DFT results

At the DFT-r2SCAN level, NiCd4 [Im-3m, no. 229] shows a r2SCAN electron-phonon resistivity at 300 K in the lowest-resistivity direction of 22.81 micro-ohm cm, a ρ_max/ρ_min over crystal directions in r2SCAN of 1, a phonon-limited resistivity at 77 K from the Ziman formula (r2SCAN) of 4.69 micro-ohm cm, a temperature coefficient of the phonon-limited resistivity at 300 K in r2SCAN of 0.35 % per K, a Drude mean free time of electrons at 300 K from the r2SCAN functional of 24.1 fs and an intraband plasma energy at the r2SCAN level of 2.98 eV.

According to DFT-r2SCAN, YbNiZnSi2 [I-4m2, no. 119] has a r2SCAN electron-phonon resistivity at 300 K in the lowest-resistivity direction of 9.62 micro-ohm cm, a ρ_max/ρ_min over crystal directions in r2SCAN of 1.17, a phonon-limited resistivity at 77 K from the Ziman formula (r2SCAN) of 1.51 micro-ohm cm, a temperature coefficient of the phonon-limited resistivity at 300 K in r2SCAN of 0.38 % per K, a Drude mean free time of electrons at 300 K from the r2SCAN functional of 26.7 fs and an intraband plasma energy at the r2SCAN level of 4.15 eV.

According to DFT-r2SCAN, BaAg2SnGe [I4mm] has a r2SCAN electron-phonon resistivity at 300 K in the lowest-resistivity direction of 11.82 micro-ohm cm, a ρ_max/ρ_min over crystal directions in r2SCAN of 1.87, a phonon-limited resistivity at 77 K from the Ziman formula (r2SCAN) of 3.54 micro-ohm cm, a temperature coefficient of the phonon-limited resistivity at 300 K in r2SCAN of 0.345 % per K, a Drude mean free time of electrons at 300 K from the r2SCAN functional of 10.8 fs and an intraband plasma energy at the r2SCAN level of 5.14 eV.

At the DFT-r2SCAN level, KSrCu [P-3m1, no. 164] shows a r2SCAN electron-phonon resistivity at 300 K in the lowest-resistivity direction of 6.81 micro-ohm cm, a ρ_max/ρ_min over crystal directions in r2SCAN of 1.3, a phonon-limited resistivity at 77 K from the Ziman formula (r2SCAN) of 1.49 micro-ohm cm, a temperature coefficient of the phonon-limited resistivity at 300 K in r2SCAN of 0.346 % per K, a Drude mean free time of electrons at 300 K from the r2SCAN functional of 41.5 fs and an intraband plasma energy at the r2SCAN level of 4.00 eV.

At the DFT-r2SCAN level, BaIn2 [Imma, no. 74] shows a r2SCAN electron-phonon resistivity at 300 K in the lowest-resistivity direction of 30.86 micro-ohm cm, a ρ_max/ρ_min over crystal directions in r2SCAN of 2.23, a phonon-limited resistivity at 77 K from the Ziman formula (r2SCAN) of 9.60 micro-ohm cm, a temperature coefficient of the phonon-limited resistivity at 300 K in r2SCAN of 0.343 % per K, a Drude mean free time of electrons at 300 K from the r2SCAN functional of 23.2 fs and an intraband plasma energy at the r2SCAN level of 2.16 eV.

At the DFT-r2SCAN level, Ba2PtIrN2 [P4/mmm, no. 123] shows a r2SCAN electron-phonon resistivity at 300 K in the lowest-resistivity direction of 1.50 micro-ohm cm, a ρ_max/ρ_min over crystal directions in r2SCAN of 19.27, a phonon-limited resistivity at 77 K from the Ziman formula (r2SCAN) of 0.67 micro-ohm cm, a temperature coefficient of the phonon-limited resistivity at 300 K in r2SCAN of 0.418 % per K, a Drude mean free time of electrons at 300 K from the r2SCAN functional of 44.0 fs and an intraband plasma energy at the r2SCAN level of 5.21 eV.

According to DFT-r2SCAN, AcGa2 [P6/mmm, no. 191] has a r2SCAN electron-phonon resistivity at 300 K in the lowest-resistivity direction of 45.87 micro-ohm cm, a ρ_max/ρ_min over crystal directions in r2SCAN of 1.74, a phonon-limited resistivity at 77 K from the Ziman formula (r2SCAN) of 11.40 micro-ohm cm, a temperature coefficient of the phonon-limited resistivity at 300 K in r2SCAN of 0.343 % per K, a Drude scattering time τ at 300 K of 6.3 fs and an intraband plasma energy at the r2SCAN level of 3.80 eV.

According to DFT-r2SCAN, cubic BaNbO3 has a r2SCAN electron-phonon resistivity at 300 K in the lowest-resistivity direction of 9.95 micro-ohm cm.

At the DFT-r2SCAN level, ThPdIn [P-62m, no. 189] shows a r2SCAN electron-phonon resistivity at 300 K in the lowest-resistivity direction of 32.22 micro-ohm cm.

At the DFT-r2SCAN level, Mg6IrGe2H6 [I4/mmm, no. 139] shows a r2SCAN electron-phonon resistivity at 300 K in the lowest-resistivity direction of 27.99 micro-ohm cm, a ρ_max/ρ_min over crystal directions in r2SCAN of 1.97, a phonon-limited resistivity at 77 K from the Ziman formula (r2SCAN) of 3.03 micro-ohm cm, a phonon-limited TCR at 300 K of 0.482 % per K, a Drude mean free time of electrons at 300 K from the r2SCAN functional of 14.6 fs and an intraband plasma energy at the r2SCAN level of 3.16 eV.

According to DFT-r2SCAN, Pd3InH [Pm-3m, no. 221] has a r2SCAN electron-phonon resistivity at 300 K in the lowest-resistivity direction of 14.35 micro-ohm cm, a ρ_max/ρ_min over crystal directions in r2SCAN of 1, a phonon-limited resistivity at 77 K from the Ziman formula (r2SCAN) of 2.10 micro-ohm cm, a temperature coefficient of the phonon-limited resistivity at 300 K in r2SCAN of 0.416 % per K, a Drude mean free time of electrons at 300 K from the r2SCAN functional of 33.6 fs and an intraband plasma energy at the r2SCAN level of 3.18 eV.

According to DFT-r2SCAN, ThP [Fm-3m] has a r2SCAN electron-phonon resistivity at 300 K in the lowest-resistivity direction of 14.00 micro-ohm cm.

At the DFT-r2SCAN level, ThRhAl [P-62m, no. 189] shows a r2SCAN electron-phonon resistivity at 300 K in the lowest-resistivity direction of 29.72 micro-ohm cm.

At the DFT-r2SCAN level, MgTiRh2 [Fm-3m, no. 225] shows a r2SCAN electron-phonon resistivity at 300 K in the lowest-resistivity direction of 13.65 micro-ohm cm, a ρ_max/ρ_min over crystal directions in r2SCAN of 1, a phonon-limited resistivity at 77 K from the Ziman formula (r2SCAN) of 1.81 micro-ohm cm, a temperature coefficient of the phonon-limited resistivity at 300 K in r2SCAN of 0.375 % per K, a Drude mean free time of electrons at 300 K from the r2SCAN functional of 71.4 fs and an intraband plasma energy at the r2SCAN level of 2.24 eV.

At the DFT-r2SCAN level, ZrCu2P2 [P-3m1, no. 164] shows a r2SCAN electron-phonon resistivity at 300 K in the lowest-resistivity direction of 16.66 micro-ohm cm, a ρ_max/ρ_min over crystal directions in r2SCAN of 1.68, a phonon-limited resistivity at 77 K from the Ziman formula (r2SCAN) of 2.83 micro-ohm cm, a phonon-limited TCR at 300 K of 0.386 % per K, a Drude mean free time of electrons at 300 K from the r2SCAN functional of 29.0 fs and an intraband plasma energy at the r2SCAN level of 2.72 eV.

At the DFT-r2SCAN level, PbNbSe2 [P63/mmc, no. 194] shows a r2SCAN electron-phonon resistivity at 300 K in the lowest-resistivity direction of 36.24 micro-ohm cm.